First-principles data

r2SCAN+D3(BJ)-ATM predicts that monoclinic SbP<sub>4</sub>TaO<sub>10</sub> [Pc, no. 7] has an effective mass of electrons of 2.03 m0.
GGA-PBEsol predicts that orthorhombic Ba<sub>2</sub>TiSnO<sub>6</sub> [Pmm2, no. 25] has an effective mass of electrons of 0.35 m0.
GGA-PBEsol gives Li2ScYS4 [C2/m] (remark: doubtful) an effective mass of electrons of 0.52 m0.
r2SCAN meta-GGA gives trigonal ordered ZnS<sub>0.5</sub>Se<sub>0.5</sub> [P3m1, no. 156] (+1% (11-20) biaxial strain) an effective mass of electrons of 0.16 m0.
LAK predicts that GaAl7P8 [Pm] (+2% uniaxial strain along [010]) has an effective mass of electrons of 0.34 m0.
GGA-PBE predicts that tetragonal InPS<sub>4</sub> [I-4, no. 82] (at 3 GPa) has an effective mass of electrons of 0.35 m0.
PBE+D3 gives monoclinic ordered In<sub>0.75</sub>Al<sub>0.25</sub>N [Pm, no. 6] (remark: doubtful: the gap is so narrow that the bands may be inverted) an effective mass of electrons of 0.06 m0.
GGA-PBE predicts that cubic spinel cadmium indate (+1.6% (001) biaxial strain) has an effective mass of electrons of 0.15 m0.
r2SCAN meta-GGA gives triclinic ordered ZnSi<sub>0.25</sub>Ge<sub>0.75</sub>N<sub>2</sub> [P1, no. 1] (+1.2% [010] uniaxial strain) an effective mass of electrons of 0.23 m0.
DFT-LDA predicts that rhombohedral Y<sub>3</sub>ScO<sub>6</sub> [R3, no. 146] has an effective mass of electrons of 0.69 m0.
GGA-PBEsol gives tetragonal PbZn<sub>4</sub>S<sub>5</sub> [I-4m2, no. 119] (same cell size and shape as CdZn<sub>4</sub>S<sub>5</sub>) an effective mass of electrons of 0.81 m0.
optB88-vdW gives ZrHf3O8 [P-4m2] an effective mass of electrons of 0.74 m0.
GGA-PBEsol gives monoclinic Mg<sub>4</sub>CuGaO<sub>6</sub> [P2/m, no. 10] (at 8 GPa) an effective mass of electrons of 0.53 m0.
mBJ predicts that ZrGe3O8 [C2/m] has an effective mass of electrons of 0.39 m0.
GGA-PBEsol predicts that trigonal K<sub>3</sub>Cl<sub>2</sub>Br [P-3m1, no. 164] (+2% (0001) biaxial strain) has an effective mass of electrons of 0.36 m0.
DFT-LDA predicts that cubic perovskite lead hafnate has an effective mass of electrons of 0.26 m0.
GGA-PBEsol predicts that tetragonal ordered Sc<sub>0.25</sub>Ga<sub>0.25</sub>Al<sub>0.5</sub>N [P-42m, no. 111] ([001]–[100] shear strain: +2.25%) has an effective mass of electrons of 0.32 m0.
PBE+D3(BJ) gives hexagonal ordered W<sub>0.5</sub>Mo<sub>0.5</sub>SSe [P-6m2, no. 187] (+1% [1-100] uniaxial strain) an effective mass of electrons of 0.63 m0.
vdW-DF-cx predicts that orthorhombic Ba<sub>2</sub>SrHf<sub>3</sub>O<sub>9</sub> [Cmmm, no. 65] has an effective mass of electrons of 0.46 m0.
r2SCAN meta-GGA gives hexagonal CsInO<sub>2</sub> [P6<sub>3</sub>/mmc, no. 194] (at 4 GPa) an effective mass of electrons of 0.33 m0.
r2SCAN+D3(BJ) predicts that In3GaSe2S2 [R3m] has an effective mass of electrons of 0.18 m0.
When SrO (Fm-3m) is measured, the electron mass is 0.77 m_e (polaron, Hall mobility). rev-vdW-DF2 predicts that SrO [P4/nmm] has an effective mass of electrons of 0.35 m0.
rev-vdW-DF2 gives hexagonal GaB<sub>5</sub>N<sub>6</sub> [P-62m, no. 189] (-0.8% (11-20) biaxial strain) (remark: doubtful) an effective mass of electrons of 1.00 m0.
r2SCAN meta-GGA gives WMoO6 [Amm2] (at 6 GPa) (remark: doubtful) an effective mass of electrons of 0.43 m0.